Compound  Symmetry  Method  Shortest V–O bond length [Å]  Shortest Mg–O bond length [Å]
MgV4O8  C2  r²SCAN+U  1.77  1.97